Calculated properties

(101)-oriented alpha-cristobalite SiO2 with 4.9 Q3 Si-OH surface sites per nm², band of the scissor of CH2 bonded to two C (mixed with the bend of CH bonded to two C and Ir; C-C stretch of CH bonded to two C and Ir; 3 modes per cell) at the reacting site after the step O-H* + Ir(MeCp)(chd) → O-Ir(chd)* + MeCpH (chd = 1,3-cyclohexadiene), 1.6 nm² supercell
functional: PBEsol
remark: not checked against measurements; the product may have lower forms; rough, from few k-points
infrared intensity (per cell, summed over both in-plane directions): 7.1 km/mol